DFT results

crystal & space group & theory & remark & result \\
\hline
monoclinic Hg2Zn5Te7 & Cm & DFT (r2SCAN) & - & ΔHf -0.4 eV atom⁻¹ \\
Cu2Fe2Co2SnGe3 & Pmm2 & DFT (r2SCAN) & doubtful & bulk modulus 143 GPa \\
rhombohedral FeCo4Ni2 & R3m & MACE-MPA-0 (machine-learned potential) & - & lowest ω_opt(Γ) (< 0 if imaginary) 56.41 cm⁻¹ \\
monoclinic Au2CuAgS8 & P2 & hybrid DFT (HSE06) & - & onset of the high-absorption region (α ≥ 10/μm) 1.618 eV; power reflection coefficient at 589 nm 39.89 %; extinction coefficient κ (λ = 589 nm) 1.817; refractive index at 193 nm 2.127; extinction coefficient κ (λ = 193 nm) 1.343 \\